Calculated properties

SrCaHf2O6 in P4/mmm, no. 123 by r2SCAN → mean electron mass 0.50 electron masses
Ir2CoAl in P3m1, no. 156 by PET-OMat-S (machine-learned potential) → shear modulus (Hill average) 128.2 GPa, Young's modulus (Hill average) 322.8 GPa, elastic constant C11 416.8 GPa, elastic constant C12 146.6 GPa, elastic constant C13 106.7 GPa, elastic constant C33 458.0 GPa
Ni4GeSi3 in R3, -1.5% biaxial strain in the (11-20) plane, other dimensions held by r2SCAN → density of states within about 0.2 eV of the Fermi level 0.301 states/eV per atom, energy relative to the unstrained cell 7.024 meV/atom, mean in-plane stress, positive in tension -6.747 GPa
brownmillerite barium indate by r2SCAN → energy of formation -2.4 eV per atom